| Compound | Symmetry | Method | Remark | Result |
|---|---|---|---|---|
| rock-salt CdO | - | Boltzmann equation in r2SCAN | without scattering by electrons | ratio of largest to smallest principal lattice thermal conductivity at room temperature from the phonon Boltzmann equation at the r²SCAN level 1.00; lowest principal lattice thermal conductivity at room temperature from the phonon Boltzmann equation with r2SCAN force constants 11.67 W m⁻¹ K⁻¹; κ_l,avg at room temperature (r²SCAN) 11.67 W m⁻¹ K⁻¹ |
| Zn3Mg2TeS4 | I-4m2, No. 119 | Boltzmann equation in r2SCAN | - | ratio of largest to smallest principal lattice thermal conductivity at room temperature from the phonon Boltzmann equation at the r²SCAN level 2.51; lowest principal lattice thermal conductivity at room temperature from the phonon Boltzmann equation with r2SCAN force constants 3.54 W m⁻¹ K⁻¹; mean relative phonon linewidth at room temperature (r2SCAN) 1.6 %; average κ_L at room temperature (BTE, r2SCAN) 7.10 W m⁻¹ K⁻¹ |
| InBiTe2 | R-3m, No. 166 | Boltzmann equation in r2SCAN+rVV10 | without scattering by electrons | ratio of largest to smallest principal lattice thermal conductivity at room temperature from the phonon Boltzmann equation at the r²SCAN level 1.16; lowest principal lattice thermal conductivity at room temperature from the phonon Boltzmann equation with r2SCAN force constants 1.36 W m⁻¹ K⁻¹; direction-averaged lattice thermal conductivity κ_L at room temperature from dispersion-corrected r2SCAN 1.5 W m⁻¹ K⁻¹ |
| Zn4CdTe5 | P3m1, No. 156 | Boltzmann equation in r2SCAN+rVV10 | - | ratio of largest to smallest principal lattice thermal conductivity at room temperature from the phonon Boltzmann equation at the r²SCAN level 1.75; lowest principal lattice thermal conductivity at room temperature from the phonon Boltzmann equation with r2SCAN force constants 3.95 W m⁻¹ K⁻¹; mean phonon Γ/ω (r2SCAN+vdW, 300 K) 1.3 %; average κ_L at room temperature (BTE, r2SCAN) 5.92 W m⁻¹ K⁻¹ |
| Cd2OTe | I-42d, No. 122 | Boltzmann equation in r2SCAN | without scattering by electrons | ratio of largest to smallest principal lattice thermal conductivity at room temperature from the phonon Boltzmann equation at the r²SCAN level 1.04; lowest principal lattice thermal conductivity at room temperature from the phonon Boltzmann equation with r2SCAN force constants 2.34 W m⁻¹ K⁻¹; κ_l,avg at room temperature (r²SCAN) 2.4 W m⁻¹ K⁻¹ |
| GaCaP | Pnma, No. 62 | Boltzmann equation in r2SCAN | without scattering by electrons; metallic, and in good metals electrons carry most of the heat; the lattice part leaves out scattering by electrons, so may be too high | ratio of largest to smallest principal lattice thermal conductivity at room temperature from the phonon Boltzmann equation at the r²SCAN level 1.89; lowest principal lattice thermal conductivity at room temperature from the phonon Boltzmann equation with r2SCAN force constants 3.00 W m⁻¹ K⁻¹; κ_l,avg at room temperature (r²SCAN) 3.95 W m⁻¹ K⁻¹ |
| Sc2Sr2Ge2O | I4/mmm, No. 139 | Boltzmann equation in r2SCAN | without scattering by electrons; metallic, and in good metals electrons carry most of the heat; the lattice part leaves out scattering by electrons, so may be too high | ratio of largest to smallest principal lattice thermal conductivity at room temperature from the phonon Boltzmann equation at the r²SCAN level 3.23; lowest principal lattice thermal conductivity at room temperature from the phonon Boltzmann equation with r2SCAN force constants 2.61 W m⁻¹ K⁻¹; κ_l,avg at room temperature (r²SCAN) 6.49 W m⁻¹ K⁻¹ |
| AlSm2S | Cmcm, No. 63 | Boltzmann equation in r2SCAN | without scattering by electrons; metallic, and in good metals electrons carry most of the heat; the lattice part leaves out scattering by electrons, so may be too high | ratio of largest to smallest principal lattice thermal conductivity at room temperature from the phonon Boltzmann equation at the r²SCAN level 1.95; lowest principal lattice thermal conductivity at room temperature from the phonon Boltzmann equation with r2SCAN force constants 5.22 W m⁻¹ K⁻¹; κ_l,avg at room temperature (r²SCAN) 8 W m⁻¹ K⁻¹ |
| Sr5CaO6 | C2/m | Boltzmann equation in r2SCAN | - | ratio of largest to smallest principal lattice thermal conductivity at room temperature from the phonon Boltzmann equation at the r²SCAN level 1.16; lowest principal lattice thermal conductivity at room temperature from the phonon Boltzmann equation with r2SCAN force constants 6.07 W m⁻¹ K⁻¹; mean relative phonon linewidth at room temperature (r2SCAN) 3.0 %; average κ_L at room temperature (BTE, r2SCAN) 6.61 W m⁻¹ K⁻¹ |
| GdInO3 | P63cm | Boltzmann equation in r2SCAN | without scattering by spins | ratio of largest to smallest principal lattice thermal conductivity at room temperature from the phonon Boltzmann equation at the r²SCAN level 1.13; lowest principal lattice thermal conductivity at room temperature from the phonon Boltzmann equation with r2SCAN force constants 11.59 W m⁻¹ K⁻¹; average κ_L at room temperature (BTE, r2SCAN) 12.11 W m⁻¹ K⁻¹ |
| PbBe2SiAs4 | I-4, No. 82 | Boltzmann equation in r2SCAN | without scattering by electrons | ratio of largest to smallest principal lattice thermal conductivity at room temperature from the phonon Boltzmann equation at the r²SCAN level 1.22; lowest principal lattice thermal conductivity at room temperature from the phonon Boltzmann equation with r2SCAN force constants 19.61 W m⁻¹ K⁻¹; κ_l,avg at room temperature (r²SCAN) 22.54 W m⁻¹ K⁻¹ |
| SnIn2ZnSb4 | I-42m, No. 121 | Boltzmann equation in r2SCAN+rVV10 | - | ratio of largest to smallest principal lattice thermal conductivity at room temperature from the phonon Boltzmann equation at the r²SCAN level 1.05; lowest principal lattice thermal conductivity at room temperature from the phonon Boltzmann equation with r2SCAN force constants 10.70 W m⁻¹ K⁻¹; mean phonon Γ/ω (r2SCAN+vdW, 300 K) 0.9 %; average κ_L at room temperature (BTE, r2SCAN) 11.03 W m⁻¹ K⁻¹ |